{"compound": "SrCa5O6", "space_group": "C2/m", "method": "GW (G₀W₀@PBEsol)", "calculated smallest valence-to-conduction band gap at the same k-point [eV]": 6.015}
{"compound": "SrCuPtGa2", "space_group": "I-4m2, #119", "method": "PET-OMat-S (machine-learned potential)", "C11 [GPa]": 105.9, "C12 [GPa]": 26.80, "C13 [GPa]": 59.16, "C33 [GPa]": 86.11, "C44 [GPa]": -65.26}
{"compound": "In4PSb3", "space_group": "R3m", "system": "-3% biaxial strain in the (0001) plane", "method": "r²SCAN+SOC", "E(ε) − E(0) [meV atom⁻¹]": 19.06, "average in-plane normal stress (+ tensile, − compressive) [GPa]": -3.239}
{"compound": "RbNaZnS2", "space_group": "C2/c", "system": "on the lattice of CsNaZnS2", "method": "hybrid DFT (HSE06)", "calculated smallest valence-to-conduction band gap at the same k-point [eV]": 3.196}